Formula; Symmetry; Case; experiment; Method; Remark; Result
YScInN3; Pmmn, No. 59; -; -; DFT-LDA; -; mean electron effective mass 0.38 m_e
D0c Pt3Al; -; point defect Ru_{Al}, site fraction 1/8; -; DFT (r2SCAN); -; "lattice constant a 5.506 Å; lattice constant c 7.819 Å; mean distance from the doped site to its 12 nearest neighbours 2.771 Å; change in volume per atom 0.420 %"
Ag2Sb2Se5S; Cm, No. 8; -; -; hybrid DFT (HSE06); doubtful: it includes the strain energy of another functional's geometry; formation energy -0.11 eV/atom
pyrite-type PbO2 (110) surface; Pa-3, No. 205; 5.7 Å thick; bulk PbO2 (β, P42/mnm): optical gap 1.7 eV; WC; doubtful: the gap is so narrow that the bands may be crossed or inverted; calculated band gap 0.14 eV